With r²SCAN+rVV10, we obtain for the etch step *PdBr + *Br → PdBr2(g) (the Pd is an adatom, and takes Br from the terrace) on Pd(111) with 3.8 Br per nm² on its terrace (1.05 nm² cell) (remark: r2SCAN+rVV10's magnetism here may be an artefact; the saddle may be that of another motion) a ΔE_ZPE for the activation barrier of 0.00 eV. With PBEsol on r²SCAN+rVV10 geometries, we obtain for an Ta-terminated TaN(111) / HfO2 (001) (monoclinic, space group P21/c) / Ta-terminated TaN(111) capacitor with shorted electrodes (8 cation planes thick, clamped to the polar phase's lattice, twofold axis a along the polar phase's long axis, rock-salt TaN strained to fit the film, abrupt single-domain model) (remark: the same calculation in HSE06 missed its lab check) a conduction band offset from the electrode Fermi level, mean of both interfaces of 0.49 eV and a hole Schottky barrier φp (top and bottom interface average) of 3.56 eV. Calculations on an O atom (bonded to 2 Ga and 1 Zn; 3.71 Å from the defect) at interstitial H (charge +1; as a hydroxyl; nearest metals Ga at 2.3 Å, Zn at 2.5 Å, Zn at 2.5 Å, Ga at 2.9 Å and Ga at 3.1 Å) in amorphous Ga-Zn oxide (Ga:Zn = 2:1) with HSE06 on r²SCAN geometries (remark: such values missed their lab check; a learned potential made the glass) yield a C_Q(¹⁷O) of 5.27 MHz. With r²SCAN molecular dynamics, we obtain for the recoil ejection of W from the surface of initially bare W(110), then modified (added F: 7.1 per nm²) (kick along the outward normal to the W atom, which has 10 W-W and 2 W-F bonds to the surface and lies 1.55 Å below the highest atom, 0.85 nm² cell at 0 K, one trajectory after a recoil of 11.98 eV, the departing fragment being the kicked atoms with any ligands that hung on them, less any that have broken away) a normal-component kinetic energy of the leaving fragment at 15.68 fs of 10.08 eV, a normal-component kinetic energy of the leaving fragment at 33.09 fs of 7.07 eV, a normal-component kinetic energy of the leaving fragment at 51.88 fs of 5.71 eV, a normal-component kinetic energy of the leaving fragment at 74.77 fs of 4.37 eV, a normal-component kinetic energy of the leaving fragment at 97.65 fs of 3.18 eV and a normal-component kinetic energy of the leaving fragment at 127.07 fs of 2.03 eV. Calculations on the 15 O atoms (those within 4 Å of the defect) at an O vacancy holding one H (charge +1; as H on metal; the missing O was bonded to 2 In and 2 Ga; nearest metals Ga at 1.9 Å, Ga at 2.4 Å, In at 2.4 Å, In at 2.8 Å and In at 3.4 Å) in amorphous 2:3:1 indium-gallium-zinc oxide with DFT (r2SCAN) (remark: not checked against measurements; a learned potential made the glass; without the cell's charged background, about 0.2 eV higher per unit of positive charge) yield an average initial-state O 1s core-level binding energy shift relative to the same atoms in the defect-free structure of 0.07 eV. With hybrid DFT (HSE06), we obtain for the Sn_Ga-H_i complex in zincblende gallium arsenide (charge +1, spin 1/2, about C3v symmetry, nucleus: As with 4 Ga at 2.45 Å, 6.22 Å from the atom with the most spin, mean of 3 alike) (remark: this charge is never the stable one) a quadrupole coupling constant e²qQ/h of ⁷⁵As of 7.86 MHz, an electric field gradient asymmetry parameter of 0.50, a spin-up minus spin-down electron count in the atom's Voronoi cell of 0.019 electrons, a local s-channel spin population (PAW-sphere projection) of 0.001 electrons and a p-projected spin magnetization within the atom's PAW sphere of 0.010 electrons. With DFT (r2SCAN), we obtain for a Si dangling bond (backed by three O) with added Br near the interface of SiO2 on Si0.75Ge0.25(001) strained to Si (within non-crystalline SiO2, 3.6 Å from interface no. 2) (remark: one site in one model; the site was built around H, so may be tight; a lower structure may be missing; not checked against measurements) a passivation reaction energy relative to Br2 molecules, with the Fermi level at Si0.75Ge0.25 midgap (negative if exothermic) of -3.18 eV and an energy of passivation by HBr with release of 1/2 H2 (exothermic if negative), Fermi level at mid-gap of Si0.75Ge0.25 of -2.64 eV. With r²SCAN-D4//ωB97X-D3(BJ), we obtain for the gas-phase dissociative electron attachment e⁻ + Hf(allyl)(NMe2)3 → Hf(allyl)(NMe2)2 + NMe2⁻ (remark: not checked against measurements) a thermochemical onset at 0 K of 2.88 eV.